Computed values

Si(100)-(2×1) surface with every surface dimer terminated by one H per atom, etch step Cl(g) → Cl (on its neighbour Si), with none of the surface's bonds parted (the first reaction of Cl• near the Si-Si back bond of (*Si)2SiCl2; once the site has reacted with 1 HCl), surface unit cell of 1.18 nm² / r2SCAN+rVV10 (remark: a structure isn't fully relaxed; its electronic state is in doubt; without the halogen atom's spin-orbit coupling) / ZPVE correction to ΔE_rxn (product relative to separated reactants) 0.01 eV